DFT results

compound  space group  case  functional  result
PbCdSe2  P4/mmm  -  HSE  theoretical band gap 0.00 eV
TaWSSe3  P-3m1  P = 8 GPa  r2SCAN+D3(BJ)  lattice constant a 3.261 Å; lattice constant c 24.02 Å; density 9.510 g/cm³; mean distance to the nearest neighbour 2.490 Å